{"formula": "Ti2N", "sg": "P42/mnm", "case": "Fe on N's site, rich limits set by the pure elements or spontaneous vacancies, ignoring other compounds", "xc": "optB86b-vdW on r2SCAN geometries", "remark": "not checked against measurements", "dissolution energy of Fe from bulk Fe (Ti-rich) [eV]": 1.90, "dissolution energy of Fe from bulk Fe (N-rich) [eV]": 6.25}